## Zr2SbP [P6_3/mmc, #194]
r2SCAN results
average 700–1350 nm optical absorption per particle volume for a small spherical nanoparticle in water: 5.9 μm² per μm³
average 400–700 nm optical absorption per particle volume for a small spherical nanoparticle in water: 12.4 μm² per μm³